DFT results

According to HSE06, a Zr substitutional on Sc (Zr_Sc) in Y5Sc4In4 (P-1) (on 1 of 8 sublattice sites) (remark: doubtful: it includes the strain energy of another functional's geometry) has a substitution energy of 0.33 eV. At the r2SCAN+SOC level, an Ag substitutional on Mg (Ag_Mg) in MgCd2ZnTe4 (P1) (on 1 of 4 sublattice sites) (remark: doubtful: it includes the strain energy of another functional's geometry) shows a substitution energy of 2.38 eV. At the HSE06 level, a Ti substitutional on Sb (Ti_Sb) in a sheet of SbBO3 (on 1 of 6 sublattice sites) shows a substitution energy of -3.57 eV. According to r2SCAN, Zn substituting for Co (site 1 of 2) in Fe5Co3B8 (Cm) (1 in 6) (remark: doubtful) has a substitution energy of 1.62 eV. According to MACE-MPA-0+D3(BJ) (machine-learned potential), a Pd substitutional on Ca (Pd_Ca) in ilmenite-type CaSnO3 (on 1 of 6 sublattice sites) has a substitution energy of 7.24 eV. According to PBEsol, Sc substituting for Y (next to 2 P, 1 S and 3 Se) in Y8P3Se4S (R-3m) (1 in 16) has a substitution energy of 0.47 eV. At the PBEsol level, Cu substituting for Mg (site 2 of 2) in Mg2SiO4 (P-3m1) (1 in 12) shows a substitution energy of 5.18 eV. At the BEEF-vdW level, B substituting for C (site 3 of 5) in HfZr3MoC5 (R3m) (1 in 15) (remark: doubtful: it includes the strain energy of another functional's geometry) shows a substitution energy of 1.15 eV. According to PET-OMat-S (machine-learned potential), an As substitutional on Si (As_Si) in SrRh2SiGe (Cmme) (on 1 of 6 sublattice sites) has a substitution energy of 0.23 eV. At the MACE-MPA-0 (machine-learned potential) level, a Si substitutional on Hf (Si_Hf) in orthorhombic-II HfO2 (on 1 of 16 sublattice sites) shows a substitution energy of 3.79 eV. According to BEEF-vdW, an In substitutional on Si (In_Si) in CaIrO3-type MgSiO3 (on 1 of 12 sublattice sites) (remark: doubtful: it includes the strain energy of another functional's geometry) has a substitution energy of 6.07 eV. At the r2SCAN level, an In substitutional on Al (In_Al) in CuZn2AlTe4 (I-42m) (on 1 of 5 sublattice sites) shows a substitution energy of 0.31 eV. According to LDA, a Pb substitutional on Pt (Pb_Pt) (next to 3 Al and 5 Ru) in Ru3Pt4NiAl4 (Cm) (on 1 of 12 sublattice sites) (remark: doubtful: it includes the strain energy of another functional's geometry) has a substitution energy of 1.94 eV. At the PBEsol level, a Fe substitutional on Co (Fe_Co) in RhCo8S8 (I4/mmm) (on 1 of 16 sublattice sites) shows a substitution energy of 0.10 eV. According to PBEsol, Cu substituting for Ag in CaAg2O4 (I41/a) (1 in 8) has a substitution energy of -1.02 eV. At the PBEsol level, an As substitutional on Co (As_Co) (next to 3 B) in τ-Co23B6 (on 1 of 23 sublattice sites) shows a substitution energy of 1.49 eV.